First-principles data

Task: estimate the HSE06 result for an O vacancy with added NH near the interface of SiO2 on Si0.75Ge0.25(001) strained to Si (0.3 Å into the Si0.75Ge0.25 from interface 1) (remark: one site in one model; not checked against measurements).
Answer: binding energy (positive if bound) relative to a free NH radical, charge 0 before and after 6.05 eV, NH dissociation energy to the free NH radical, Fermi level at the valence-band edge of Si0.75Ge0.25 6.05 eV, passivation energy relative to a free NH radical (positive for binding), mid-gap Fermi level in Si0.75Ge0.25 6.05 eV and ΔE_b (positive if bound) relative to a free NH radical for E_F = E_CBM(Si0.75Ge0.25) 6.05 eV

Task: estimate the r2SCAN result for an As vacancy with added NH near the interface of Al2O3 on As-terminated In0.5Ga0.5As(001) (1.1 Å into the In0.5Ga0.5As from interface 1, the upper As-terminated (001) face of In0.5Ga0.5As against Al2O3) (remark: one site in one model; includes a wider rearrangement of the stack; not checked against measurements).
Answer: binding energy (positive if bound) relative to a free NH radical, charge 0 before and after 4.65 eV and binding energy (positive if bound) relative to a free NH radical, charge -1 before and after 5.06 eV

Q: What does r2SCAN+rVV10 give for a Se vacancy with added NH near the interface of amorphous HfO2 on monolayer WSe2 (1.6 Å into the monolayer WSe2 from interface 1) (remark: one site in one model; not checked against measurements)?
A: The binding energy (positive if bound) relative to a free NH radical, charge 0 before and after is 6.59 eV, the binding energy (positive if bound) relative to a free NH radical, charge -1 before and after is 5.99 eV, the binding energy (positive if bound) relative to a free NH radical (Fermi level at the VBM of monolayer WSe2) is 6.59 eV and the binding energy (positive if bound) relative to a free NH radical (Fermi level at mid-gap of monolayer WSe2) is 6.59 eV.

Task: estimate the HISS result for an interfacial O-vacancy–NH complex at the a-HfO2/1L-WS2 interface (1.1 Å into the amorphous HfO2 from interface 1) (remark: one site in one model; the defect moves or rebonds away from this site; a lower structure may be missing; the passivant doesn't stay bonded at the defect; not checked against measurements).
Answer: binding energy (positive if bound) relative to a free NH radical, charge +2 before and after 1.97 eV and binding energy (positive if bound) relative to a free NH radical (Fermi level at the VBM of monolayer WS2) 1.97 eV

Q: What does r2SCAN give for an O vacancy with added NH near the interface of amorphous Al2O3 on ZnO(11-20) (0.5 Å into the amorphous Al2O3 from interface 1) (remark: one site in one model; not checked against measurements)?
A: The binding energy (positive if bound) relative to a free NH radical, charge 0 before and after is 6.15 eV.